Computed values

* YAg2ScSe4 (space group P2/m): r2SCAN shifted to the HSE06 gap calculated onset above band gap 0.58 eV, onset of direct absorption at 10 per μm 2.88 eV, direct absorption at 589 nm 0.00 per μm, efficiency of an ideal solar cell 0.5 μm thick by direct absorption 9.3 %
* Ba3Fe3Se7 (space group P63mc): r2SCAN+rVV10 gap slope with pressure -31.0 meV/GPa, calculated gap slope with log volume 0.92 eV, calculated least direct gap slope with log volume 0.61 eV, log moment slope with log volume 0.11, hydrostatic bulk modulus 29.8 GPa
* Rb4IrO4 (space group I4/m): DFT (r2SCAN) calculated least direct gap 1.11 eV, calculated band gap with spin-orbit coupling 0.96 eV
* RbV2Br6 (space group C2/m): r2SCAN+U+rVV10 field gradient Vzz (Rb) -3.02 ×10²¹ V/m², field gradient's asymmetry (Rb) 0.07, quadrupole coupling size (Rb) 9.75 MHz, highest NQR line (Rb) 4.88 MHz, field gradient Vzz (V) 3.26 ×10²¹ V/m², field gradient's asymmetry (V) 0.03
* C24H24N2O2 (space group P-1): r2SCAN+rVV10 electron density of states mass 3.1 m_e, effective density of conduction states at 300 K 1.4e+20 per cm³, distance to the next conduction band 0.69 eV, hole mass 3.5 m_e, hole density of states mass 4.3 m_e, effective density of valence states at 300 K 2.2e+20 per cm³
* Ce2NiIr (space group P21/m): DFT (r2SCAN) electrons per atom (filled shells, Ir 5d) 7.9, band centre from the Fermi level (filled shells, Ir 5d) -3.01 eV
* BiPoI (space group P3m1): r2SCAN+rVV10 distance to the next valence band 0.61 eV
* Ba3Pd2Sn3 (space group Cmcm): DFT (r2SCAN) nearest neighbours (Pd–Sn) 2.73 Å, nearest neighbours (Ba–Pd) 3.39 Å, nearest neighbours (Ba–Sn) 3.41 Å
* Y2ScRhPd2Sn3 (space group Amm2): DFT (r2SCAN) electrons per atom (filled shells, Y 4d) 2.1, band centre from the Fermi level (filled shells, Y 4d) -2.51 eV, electrons per atom (filled shells, Sc 3d) 1.7, band centre from the Fermi level (filled shells, Sc 3d) -2.05 eV, electrons per atom (filled shells, Rh 4d) 8.4, band centre from the Fermi level (filled shells, Rh 4d) -2.67 eV
* Rb4AgI2Br (space group P2/m): hybrid DFT (HSE06) calculated least direct gap 2.54 eV, calculated band gap with spin-orbit coupling 2.54 eV, calculated least direct gap with spin-orbit coupling 2.54 eV
* SrMnGe (space group P4/nmm): r2SCAN+rVV10 mean Bader charge (Sr) 1.30 e, mean Bader charge (Mn) 0.45 e, mean Bader charge (Ge) -1.75 e
* Ca2NiPt2 (space group Immm): DFT (r2SCAN) quadrupole coupling size (Ni) 9.09 MHz, highest NQR line (Ni) 4.73 MHz